Sc3SiSe2 (#71) was studied in r²SCAN, where its density equals 4.33 g/cm³, its energy above competing phases equals -1 meV/atom, its cohesive energy equals 5.17 eV/atom and its states at Fermi level equals 0.32 per eV per atom.